Simulation summary

transition-state theory on RPBE//r2SCAN+rVV10 run on α-cristobalite SiO2(101) with 4.9 Si-CH3 per nm², etch step (*O)3Si(CH3) + H2O(g) → (*O)3Si(OH) + CH4(g) (H2O replacing CH3), 1.63 nm² cell (remark: r2SCAN+rVV10 missed its lab check on barriers) finished: base-10 logarithm of the reaction rate in s⁻¹ per unoccupied site, starting from the gaseous reactant at 1 Torr and 25 °C = -38.5, base-10 logarithm of the reaction rate in s⁻¹ per unoccupied site, starting from the gaseous reactant at 1 Torr and 250 °C = -21.2, base-10 logarithm of the reaction rate in s⁻¹ per unoccupied site, starting from the gaseous reactant at 1 Torr and 600 °C = -11.9
PBE0-D3(BJ)//ωB97X-D3(BJ) run on gaseous In(tBu)3, name: tris(tert-butyl)indium (remark: not checked against measurements) finished: vertical ionisation energy (VIE) = 7.28 eV, adiabatic IP = 6.57 eV, adiabatic EA = 0.67 eV, VDE of the anion = 1.21 eV
r2SCAN+rVV10 run on gallium and tantalum co-doped ZrO2, monoclinic P21/c polymorph, 12.5% and 12.5% of cation sites respectively, stress-free, Zr24Ga4Ta4O64 SQS supercell, one configuration (remark: not checked against measurements) finished: B_VRH = 201 GPa, VRH shear modulus = 82 GPa
HSE06 run on bixbyite In2O3, N interstitial, charge +1, spin 1, about C1 symmetry, nucleus: In with 6 O at 2.07 to 2.25 Å, 2.94 Å from the atom with the most spin (remark: the isotropic part lacks core polarization) finished: principal ¹¹⁵In hyperfine coupling constant of smallest magnitude = 18.5 MHz, principal ¹¹⁵In hyperfine coupling constant of intermediate magnitude = 19.1 MHz, A(¹¹⁵In) principal value (largest in magnitude) = 35.7 MHz
r2SCAN ΔSCF on r2SCAN+rVV10 geometries run on clean (010) face of orthorhombic NiSi (Pnma, shortest axis b), O atom (bonded to O, and to Si of the surface; one of 2 alike) of intact adsorbed O3, adsorption density 0.89 nm⁻² (remark: not checked against measurements; the thin slab distorts; the surface is metastable, as it has a lower form; at best metastable, as a reacted form is lower) finished: O 1s core-level shift vs. O-bonded O in gaseous O3 (adsorbate-free surface work function added to the binding energy) = -5.68 eV, initial-state part of the O 1s XPS chemical shift relative to oxygen bonded to one neighboring oxygen in O3 vapor (work function of the surface before adsorption added) = -1.49 eV, final-state part of ΔBE(O 1s) vs. O bonded to O in O3(g) (work function Φ of the adsorbate-free surface added) = -4.19 eV
r²SCAN run on rhombohedral AlLaO3 [R-3c, #167], oxygen divacancy, most favourable atomic arrangement for each defect charge (remark: rough, as the host's stress is far from linear; a doubtful electronic state; its two charges lie on unlike sites or axes; not checked against measurements) finished: pressure coefficient of the energy separation from the VBM up to the (+2/+1) level = -6 meV/GPa, pressure coefficient of EC − ε(+2/+1) = 0 meV/GPa
LAK on r2SCAN geometries run on amorphous InGaZnO4, O atom (neighbours Ga at 1.88 Å (which has 4 O), Zn at 1.99 Å (4 O), Zn at 2.00 Å (4 O), Zn at 2.05 Å (4 O); 2.63 Å from the defect) at interstitial H (charge 0; as H on metal; nearest metals Zn at 1.7 Å, In at 2.2 Å, Ga at 2.7 Å, Ga at 3.1 Å and Ga at 3.2 Å) (remark: a learned potential made the glass; the structure isn't a minimum in HSE06; this form is never the stable one in HSE06) finished: isotropic hyperfine interaction constant of the ¹⁷O nucleus = -18.1 MHz, ¹⁷O hyperfine coupling Axx (smallest-magnitude principal value) = -5.7 MHz, principal ¹⁷O HFCC (middle in magnitude) = -5.9 MHz, principal ¹⁷O HFCC (largest in magnitude) = -42.8 MHz
PBE0-D3(BJ)//ωB97X-D3(BJ) run on the gas-phase dissociative electron attachment e⁻ + TiCp(NH2)2 → Ti(NH2)2 + Cp⁻ (remark: not checked against measurements) finished: thermodynamic threshold energy at 0 K = 2.41 eV